Calculated properties

Formula & Symmetry & System & expt. & Method & Calculated min. direct gap [eV] \\
\hline
AlReSi & P4/nmm, tetragonal & - & - & LDA & 1.168 \\
wurtzite gallium mononitride & P6$_3$mc, hexagonal & +1.2% uniaxial strain along [11-20] & unstrained GaN (P63mc): band gap = 3.5 eV (bulk) & vdW-DF-C09 & 1.825 \\